Computed values

## La-doped wurtzite ZnO with La on 4.17% of cation sites and charge-compensating vacancies on 2.08% of cation sites, stress-free, one quasi-random Zn45La2O48 cell, uniform polarization reversal through the layered hexagonal structure
DFT (LDA) results
remark: not checked against measurements
switching barrier: 129.4 meV per formula unit
energy of the reversed state relative to the start, with the dopants left in place: 0.3 meV per formula unit
spontaneous polarization (half the charge switched along c): 87.7 μC/cm²